DFT results

Formula, Space group, Theory, Result
TiFeSbO₆, "P4₂nm, No. 102", r2SCAN+U, mass density 5.44 g/cm³; decomposition energy ΔEd (compound minus competing phases) 6 meV atom⁻¹
B4C, Cm, derived from r2SCAN and from AFQMC on cohesion (with the RPA's size correction), E_coh/V (AFQMC) 0.891 eV/Å³
Mg₅O₆H₂, "R3̄m, No. 166", r2SCAN+rVV10, area-normalized exfoliation energy 39.9 meV/Å^2
CuCoLa₃, "P1̄, No. 2", "PBEsol+DMFT at 600 K with a fixed double counting, paramagnetic", "DMFT bandgap Eg in the PM phase 0.0 eV; mass enhancement m*/m from DFT+DMFT 1.10; Sommerfeld constant per formula unit calculated within DMFT 12.4 mJ/(mol K²); largest unscreened (instantaneous) local moment along one axis within DMFT 1.43 μB; max. long-lived local moment mz (DMFT, PM phase) 0.10 μB"